RPBE on r2SCAN geometries gives the I2 stacking fault on (0001) in Ti [P63/mmc, No. 194] (remark: not checked against measurements) a fault energy per unit area of 295 mJ/m².